First-principles data

With r2SCAN meta-GGA, we obtain for an O atom (bonded to 1 In and 2 Zn; 3.64 Å from the defect) at an O vacancy holding one H (charge +1; as H on metal; the missing O was bonded to 1 In and 2 Ga; nearest metals Ga at 1.5 Å, Ga at 2.0 Å, In at 2.5 Å, In at 3.2 Å and Ga at 3.6 Å) in amorphous phase of InGaZnO4 (3 K/ps quench) (remark: not checked against measurements; a learned potential made the glass; includes a lasting rearrangement of the glass; without the cell's charged background, about 0.2 eV higher per unit of positive charge; with the core hole its sign may differ) an initial-state O 1s binding-energy shift (relative to its element's mean in the defect-free film) of -0.39 eV and an initial-state O 1s binding-energy shift (relative to the same atom without the defect) of -0.13 eV.